DFT results

At the harmonic transition-state theory on rev-vdW-DF2 level, the reaction Ti(CH3CH(CH3)O)3N* + H* → Ti(CH3CH(CH3)O)2N* + CH3CH(CH3)OH* on N/Ti-terminated TiN(100) (remark: this method missed its lab check on barriers; the saddle is only one stage's, and another may be higher; DFT didn't follow the whole path) shows a lg(kf/s⁻¹) at 200 °C, site-normalised, unit coverages of -1.7, a lg(kf/s⁻¹) at 300 °C, site-normalised, unit coverages of 0.9, a lg(kf/s⁻¹) at 400 °C, site-normalised, unit coverages of 2.6 and a log10 of the site-normalized backward rate constant in s⁻¹ at unit coverages, 300 °C of 9.0.
According to r2SCAN with a full core hole, an O atom (neighbours Ga at 1.80 Å (which has 4 O), Ga at 1.88 Å (5 O), In at 2.05 Å (6 O)) in amorphous InGaZnO4 (cooled at 270 K/ps) (defect-free, quenched sample 4, 1 eV broadening, energy scale calibrated to ZnO's measured peak) (remark: such values missed their lab check; a learned potential made the glass) has an oxygen K-edge photoabsorption onset (defined by σ reaching 0.25 Mb) of 532.82 eV, an O K-edge XAS intensity-weighted average energy (IWAE, 528–548 eV) of 538.97 eV, an O K-edge NEXAFS peak position (1st of 3) of 535.5 eV, an energy position of oxygen K-edge XANES peak 2 of 3 of 539.0 eV and an energy of the 3rd of 3 peaks in the O K-edge XAS spectrum of 547.0 eV.
According to harmonic transition-state theory on r2SCAN+rVV10//rev-vdW-DF2, the elementary step *Si(CH3)3(N(CH3)2) → *Si(CH3)3 + *N(CH3)2 on the (110) surface of molybdenum (remark: the same calculation in rev-vdW-DF2 missed its lab check on barriers; a lower path, on which other bonds change too, may exist; only an estimate, as no saddle converged) has a log10 of the forward rate coefficient in s⁻¹ at 200 °C of 3.4, a log10 of the forward rate coefficient in s⁻¹ at 300 °C of 4.9, a log10 of the forward rate coefficient in s⁻¹ at 400 °C of 6.0, a log10 of the site-normalized backward rate constant in s⁻¹ at unit coverages, 300 °C of -5.3 and a log10 of the reactive sticking coefficient at 300 °C of -2.1.
At the PBEsol + Landauer transport level, Ta at the (10-13)[1-210] symmetric tilt boundary in hexagonal close-packed Ru (occupying Ru lattice sites, 4.5 solutes per nm²) (remark: the same calculation in r2SCAN missed its lab check on pure metals' clean boundaries; may not be converged) shows a solute contribution to the specific grain boundary resistance of 0.172 fΩ m², an area-specific resistance of 0.493 fΩ m², an electron reflection coefficient R (mean) of 46.3 % and a Landauer conductance per unit area of 0.9392 ×10¹⁵ S/m².
At the PBEsol ΔSCF on HSE06 geometries level, a Ga atom (bonded to 4 O at 1.79 to 1.89 Å; 2.5 Å from the defect's centre; 0.7 Å into the amorphous In3GaZn2O8 from the interface) at an O vacancy with added H (charge +3; 2.2 Å into the amorphous In3GaZn2O8 from the interface) in a stack of amorphous In3GaZn2O8 capped with amorphous Al2O3 (remark: atoms' shifts narrowly missed their lab check; one small model of the interface; includes a wider rearrangement of the stack; atoms move off their sites; the passivant doesn't stay bonded at the defect) shows a Ga 2p CLS vs. the same atom with the defect absent of 0.67 eV, an initial-state contribution to the Ga 2p core-level shift relative to the same atom without the defect of 0.75 eV and a Ga 2p ΔBE, final-state part (with defect minus without, same atom) of -0.08 eV.
According to r2SCAN + one-dimensional multiphonon theory with HSE06 coupling, a copper-for-silicon substitution in low quartz (SiO2) (total spin moment of 3 μB in the 0 charge state and 2 μB in the -1 charge state) (remark: near or past the s-wave limit, so it only shows fast capture; depends on where the coupling is taken; such values missed their lab check badly, and real capture can be far faster) has a direct multiphonon-emission cross section for valence-band hole capture at 300 K, q = -1 of 1e-13 cm².
According to CCSD(T)//ωB97X-D3(BJ), the gas-phase dissociative electron attachment e⁻ + SiHClBr2 → SiHClBr + Br⁻ (remark: not checked against measurements) has a thermochemical threshold at 0 K of 0.65 eV.
According to r2SCAN+rVV10, the band of the Ge-Cl stretch of Cl bonded to Ge (one mode per cell) at the reacting site before the step H* + Cl* → HCl(g) (at neighbouring atoms of two dimers in one row (Si-H and Ge-Cl)) on otherwise clean Si(001)-2×1 (2.4 nm² cell) has a harmonic vibrational frequency of 372 cm-1 and a harmonic wavenumber after deuteration (H → D) of 372 cm-1.